DFT results

When the (110) Nb3Au surface (P4/mmm) (film 4.8 angstroms in thickness) is calculated with r2SCAN+SOC, the calculated band gap is 0.00 eV. When bulk Nb3Au (phase not stated) is measured, the band gap is 0 eV (a metal, no gap).

When a (100) film of TiIrAl2 (about 8 Å thick, with platinum in place of the outermost aluminum) is calculated with MVS, the calculated band gap is 0.00 eV.

When a sheet of PtTeSe4 (C2/m) (2L) is calculated with HSE06+D3(BJ), the calculated band gap is 0.61 eV.

When ZrBi (P2_13) is calculated with DFT (PBEsol), the calculated band gap is 0.00 eV.